Simulation summary

GaInNAs (Pmn21), -1% biaxial strain in the (001) plane
functional: PET-OMat-S (machine-learned potential)
lowest optical phonon at the zone centre (negative if imaginary): 70.04 cm⁻¹

barium tetrafluorostannate (Amm2)
functional: PBEsol
lowest optical phonon at the zone centre (negative if imaginary): 92.07 cm⁻¹
mean electronic relative permittivity: 2.845
long-wavelength refractive index (mean over directions): 1.687

barium metaniobate (C2/m)
functional: r2SCAN
lowest optical phonon at the zone centre (negative if imaginary): 84.84 cm⁻¹

Cu4P (I4/m)
functional: HSE06
lowest optical phonon at the zone centre (negative if imaginary): -84.45 cm⁻¹